{"compound": "RaAs2O6(11-20)", "space_group": "P-31m, no. 162", "system": "9.9 Å film", "method": "HISS+SOC", "calculated band gap [eV]": 5.82}
{"compound": "A15 V3Pt", "space_group": "Pm-3n", "system": "Co substituting for Pt, 1 in 8", "method": "PET-OMat-S (machine-learned potential)", "ΔE_sub [eV]": 1.04}
{"compound": "TiS", "space_group": "P63/mmc", "system": "Cr substituting for Ti, 1 in 18", "method": "r2SCAN meta-GGA", "remark": "doubtful: the cells may be in different spin or electronic states, so their differences needn't come from the stated change", "unit-cell parameter a [Å]": 3.320, "c-axis lattice parameter [Å]": 6.345, "avg. dopant–NN distance (6 neighbors) [Å]": 2.506, "relative change in mean atomic volume [%]": 2.111}
{"compound": "titanium tin selenide Ti2Sn3Se10", "space_group": "P-1, no. 2", "system": "Bi on the Se site (BiSe) (site 2 of 5), 1 in 20", "method": "rVV10", "ΔE_sub [eV]": 0.15}